Calculated properties

Within r²SCAN, LaGe2NbO8 [I-4m2] is found to have a B0 of 178 GPa.

Within r²SCAN, chalcopyrite-type LiPN2 is found to have a calculated widest DOS gap near the Fermi level EF of 4.349 eV and a calculated gap between the highest occupied and lowest unoccupied levels of 4.349 eV.

Within GGA-PBE, a (11-20) surface slab of ordered Ba0.5Sr0.5O (about 8 Å thick ({110} on the underlying cubic axes), with Ca for the outermost Ba) is found to have an ionization energy of 3.40 eV.

Within GGA-PBEsol, neutral Cu at an interstitial site in MoSi3C4 [P3m1] (32-atom cell) is found to have a maximum host-atom displacement Δr_max of 0.181 angstrom.

Within GGA-PBEsol, LaCu2Ni3 [P6/mmm] is found to have a calculated energy gap of 0.00 eV. Measurements on it find a band gap of 0 eV (Haucke compound, a metal, no gap).

TaWCN [Cm] was studied in r2SCAN+rVV10 (remark: doubtful: it includes the strain energy of another functional's geometry), where its ΔH_mix relative to TaWN2 (Pmm2) and TaWC2 (Pmm2) equals -195.0 meV atom⁻¹.

TaNbO5 [Pmc2_1] was studied in PET-OMat-S (machine-learned potential), where its V/N equals 12.8 Å³ per atom.

Within r2SCAN+D3(BJ), an atomically thin sheet of SnPtS4 [C2/m] (1 layer) is found to have an avg. NN distance rNN of 2.423 angstrom, a separation of the outermost nuclei along the surface normal of 2.806 angstrom, an a of 3.594 angstrom and a b-axis lattice constant of 6.206 angstrom.

The (001) surface plane of scheelite-type SrMoO4 [I4_1/a] (6.1 Å film) was studied in GGA-PBEsol, where its calculated energy gap equals 3.81 eV.

Hf2ZrSi3O12 [P1] was studied in SevenNet-0 (machine-learned potential), where its B0 equals 48 GPa.

Within r²SCAN, neutral antisite Ge on the Ga sublattice (next to 9 Ga and 3 Ge) in Ga3Ge2 [R-3m] (35-atom cell, Ga-rich) (remark: doubtful: it includes the strain energy of another functional's geometry) is found to have an E_f of -0.43 eV.

Within PBE+D3(BJ), ZrSnN2Cl2 [Pmm2] is found to have a highest Gamma-point phonon wavenumber of the calculated cell of 731.4 cm-1.